Computed values

Ti2Hf5C7 in #12, nitrogen dopant on a carbon site (site 2 of 4), 1 in 21
functional: r²SCAN
substitution energy: -2.26 eV

PtCs2F4Cl2 in #139, rubidium dopant on a cesium site, 1 in 8
functional: MACE-MPA-0+D3(BJ) (machine-learned potential)
substitution energy: 0.13 eV

Co3Si in #59
functional: PBEsol
formation energy: -0.34 eV/atom

In2Ga3As4Sb in F222, Mg substituting for In, 1 in 6
functional: HSE06
calculated gap between filled and empty levels: 0.000 eV

Pb3CdSn3Te7 in P1, neutral Te-on-Sn antisite (site 3 of 3), 28-atom cell, from the pure elements
functional: PET-MAD-S 1.6 (machine-learned potential)
formation energy: 1.34 eV

A15 CoV3, zinc dopant on a vanadium site, 1 in 24
functional: r2SCAN+SOC
density of states within about 0.4 eV of the Fermi level: 0.873 states/eV per atom

Zn5Pd in #38, (110) slab, 4.6 Å film
functional: HSE06
calculated band gap: 0.00 eV

Cu5Ru in #6
functional: HSE06
calculated band gap: 0.00 eV